[HSE06] Ta2O5 [Pmmn], (100) surface, ending in Ta2O5 over Ta2O5, from the bulk band edges: valence band maximum below the vacuum level = 7.68 eV
[HSE06] Ge3Si [P-4m2], (100) surface, ending in 2 Ge over GeSi, from the bulk band edges: valence band maximum below the vacuum level = 4.89 eV
[r²SCAN+rVV10] HgCdTe2 [P-4m2], (100) surface, ending in HgTe over CdTe, from the bulk band edges: valence band maximum below the vacuum level = 5.32 eV
[HSE06] BiTe2Br4 [P-1], (-111) surface, ending in Br over Br and Br, from the bulk band edges: valence band maximum below the vacuum level = 7.04 eV
[r²SCAN+rVV10] (001) NdK2P2S7 surface [P21/c, #14], S-terminated, with S and K beneath, from the bulk band edges (remark: 4f levels left out): valence band maximum below the vacuum level = 6.25 eV
[HSE06] LiSrBS3 [Pnma], (001) surface, ending in 3 S over SrB, from the bulk band edges: valence band maximum below the vacuum level = 6.54 eV
[r2SCAN] (10-10) Ir2SrP2 surface [P3221, #154], P-terminated, with Sr beneath, from the bulk band edges: valence band maximum below the vacuum level = 3.33 eV
[HSE06] (100) HgAg2SiSe2S2 surface [C2, #5], terminated by half a layer of Ag, with Se beneath, from the bulk band edges: valence band maximum below the vacuum level = 5.48 eV
[r2SCAN] Ca2MgSi2O7 [P21/c], (10-1) surface, ending in half a plane of O over Ca, half a plane of O and Mg, from the bulk band edges: valence band maximum below the vacuum level = 5.83 eV
[r2SCAN] (101) CuLaOTe surface [P4/nmm, #129], Te-terminated, with CuO beneath, from the bulk band edges: valence band maximum below the vacuum level = 4.41 eV
[r2SCAN] Ca2BeSi2O7 [P-421m], (100) surface, ending in CaO over SiO, from the bulk band edges: valence band maximum below the vacuum level = 4.85 eV
[r2SCAN] (111) thiospinel Sc2FeS4 surface, terminated by half a layer of Sc, with Fe beneath, from the bulk band edges: valence band maximum below the vacuum level = 4.21 eV
[HSE06] (100) CrSrF4 surface [I4/mcm, #140], terminated by 2 F, with SrCr beneath, from the bulk band edges: valence band maximum below the vacuum level = 6.31 eV
[r2SCAN] Ba5Er2Al2ZrO13 [P63/mmc], (10-10) surface, ending in Al2O (out of Ba3Er2Al2O3) over half a plane of O, Ba3Er2O2 (out of Ba3Er2Al2O3) and 4 O, from the bulk band edges (remark: 4f levels left out): valence band maximum below the vacuum level = 4.50 eV
[HSE06] (10-10) VNbBaO6 surface [P3, #143], terminated by half a layer of BaO2, with V beneath, from the bulk band edges: valence band maximum below the vacuum level = 7.31 eV
[HSE06] Rb2NbF6 [P-3m1], (01-11) surface, ending in 2 F over F, from the bulk band edges: valence band maximum below the vacuum level = 4.82 eV
[HSE06] (0001) Al5C3N surface [P63/mmc, #194], AlN-terminated, with Al beneath, from the bulk band edges: valence band maximum below the vacuum level = 5.16 eV
[HSE06] (001) FeHP2O7 surface [P21/c, #14], H-terminated, with Fe beneath, from the bulk band edges: valence band maximum below the vacuum level = 10.67 eV
[HSE06] BaSiO3 [C2/c], (110) surface, ending in half a plane of Ba over O, O, Ba and Si, from the bulk band edges: valence band maximum below the vacuum level = 6.47 eV
[HSE06] (101) CuS2C2N2 surface [P-1, #2], CuS2C2N2-terminated, with CuS2C2N2 beneath, from the bulk band edges: valence band maximum below the vacuum level = 7.00 eV
[HSE06] (010) AgAsS surface [Pnma, #62], AgAsS-terminated, with AgAsS beneath, from the bulk band edges: valence band maximum below the vacuum level = 5.29 eV
[HSE06] (10-1) PaK2F7 surface [C2/c, #15], F-terminated, with K beneath, from the bulk band edges: valence band maximum below the vacuum level = 9.47 eV
[HSE06] (110) Rh2SrF11 surface [I4/mcm, #140], RhF4-terminated, with F beneath, from the bulk band edges: valence band maximum below the vacuum level = 6.53 eV
[HSE06] (1110) Hg4MgS5 surface [I-4m2, #119], Hg4MgS5-terminated, with Hg4MgS5 beneath, from the bulk band edges: valence band maximum below the vacuum level = 6.20 eV
[HSE06] MnAlCrO4 [Imma], (001) surface, ending in half a plane of Mn over 2 O and 2 Cr, from the bulk band edges: valence band maximum below the vacuum level = 5.12 eV
[r²SCAN+rVV10] (012) SbAsSe3 surface [P21/m, #11], Se-terminated, with Se and Sb beneath, from the bulk band edges: valence band maximum below the vacuum level = 5.21 eV
[r2SCAN] (10-1) TbCsP4O12 surface [P21, #4], terminated by half a layer of O, with 2 O, half a layer of O and TbP beneath, from the bulk band edges (remark: 4f levels left out): valence band maximum below the vacuum level = 8.45 eV
[HSE06] (010) Sr3BaO4 surface [Cmmm, #65], BaSrO2-terminated, with Sr2O2 beneath, from the bulk band edges: valence band maximum below the vacuum level = 3.84 eV
[r2SCAN] Y2As4O9 [P-1], (010) surface, ending in YO over AsO, from the bulk band edges: valence band maximum below the vacuum level = 5.93 eV
[HSE06] (100) CoP2 surface [P21/c, #14], P-terminated, with Co beneath, from the bulk band edges: valence band maximum below the vacuum level = 5.38 eV
[r2SCAN] MgBeSn2P4 [I-4], (112) surface, ending in 2 P (out of 3 P) over MgBeSn2, from the bulk band edges: valence band maximum below the vacuum level = 5.72 eV
[HSE06] (100) HoPO4 surface [I41/amd, #141], O-terminated, with HoPO2 beneath, from the bulk band edges (remark: 4f levels left out): valence band maximum below the vacuum level = 8.88 eV